Simulation summary

According to DFT (LDA), 6L WSe2 (AbA/BcB/AbA/BcB/AbA/BcB) (stacking order: bottom → top, anions: uppercase) (remark: not checked against measurements) has an interlayer distance between the facing atomic planes of layers 1 and 2 from the bottom of 3.076 Å, an interlayer distance between the facing atomic planes of layers 2 and 3 from the bottom of 3.087 Å, an interlayer distance between the facing atomic planes of layers 3 and 4 from the bottom of 3.089 Å, an interlayer distance between the facing atomic planes of layers 4 and 5 from the bottom of 3.087 Å and an interlayer distance between the facing atomic planes of layers 5 and 6 from the bottom of 3.079 Å. At the r²SCAN+rVV10 level, a 5-layer stack of MoS2 in AbA CaC AbA BaB AbA stacking (stacking order: bottom → top, anions: uppercase) shows an interlayer distance between the facing atomic planes of layers 1 and 2 from the bottom of 3.099 Å, an interlayer distance between the facing atomic planes of layers 2 and 3 from the bottom of 3.090 Å, an interlayer distance between the facing atomic planes of layers 3 and 4 from the bottom of 3.110 Å and an interlayer distance between the facing atomic planes of layers 4 and 5 from the bottom of 3.119 Å. According to r²SCAN+rVV10, a 5-layer stack of BN in Ab Bc Ca Bc Ab stacking (sites lettered from the bottom, anions in capitals) has an interlayer distance between the facing atomic planes of layers 1 and 2 from the bottom of 3.277 Å, an interlayer distance between the facing atomic planes of layers 2 and 3 from the bottom of 3.264 Å, an interlayer distance between the facing atomic planes of layers 3 and 4 from the bottom of 3.264 Å and an interlayer distance between the facing atomic planes of layers 4 and 5 from the bottom of 3.277 Å. At the DFT (LDA) level, a 5-layer stack of WS2 in AbA CaC AbA BcB CbC stacking (stacking order: bottom → top, anions: uppercase) (remark: not checked against measurements) shows an interlayer distance between the facing atomic planes of layers 1 and 2 from the bottom of 2.939 Å, an interlayer distance between the facing atomic planes of layers 2 and 3 from the bottom of 2.942 Å, an interlayer distance between the facing atomic planes of layers 3 and 4 from the bottom of 2.940 Å and an interlayer distance between the facing atomic planes of layers 4 and 5 from the bottom of 2.948 Å.